Computed values

* β-GaSe in #194, B_{Se}, 1 in 16: vdW-DF (remark: doubtful: it includes the strain energy of another functional's geometry) substitution energy 3.76 eV
* (101̄0)-oriented Zr₂VCo₃ surface in #194, 8.7 Å film: HSE06 hybrid DFT work function 3.47 eV
* In₅Sn₃ in #123: r2SCAN meta-GGA lattice constant a 3.498 Å, lattice constant c 17.47 Å
* (101̄0)-oriented Sc₂TiB₆ surface in #191, 13.9 Å film: r2SCAN meta-GGA work function 3.58 eV
* InPS₂Se₂ in #1, Sn_{In}, 1 in 6: AK13 calculated widest gap near the Fermi level 1.499 eV, calculated gap between filled and empty levels 0.000 eV
* ordered InSe₀.₇₅S₀.₂₅ in #25, S_{Se}⁰ (site 3 of 3), 32-atom cell, from the pure elements: rev-vdW-DF2 (remark: doubtful: it includes the strain energy of another functional's geometry) formation energy -0.30 eV
* La₃Co₂In₄ in #143: HISS density of states within about 0.4 eV of the Fermi level 0.505 states/eV per atom
* ordered Hf₀.₂₅Ti₀.₇₅Au in #42: HSE06 hybrid DFT density of states within about 0.4 eV of the Fermi level 0.482 states/eV per atom, spin polarisation near the Fermi level -4.20 %, largest spin moment on one atom 1.232 μB, energy of mixing from TiAu and HfAu in the Pmma structure -32.51 meV/atom